First-principles data

According to r²SCAN+SOC, TaCrIr2 (I4/mmm) has a m_orb(Cr) for M ∥ [0 1 0.26] of 0.042 Bohr magnetons and a m_orb(Ir) for M ∥ [0 1 0.26] of -0.013 Bohr magnetons. According to r²SCAN+SOC, Eu(SH)Br (#186) has a local orbital moment on Eu for spin quantisation along the c axis of -0.012 Bohr magnetons and a mL(Eu) with spins along the a direction of -0.012 Bohr magnetons.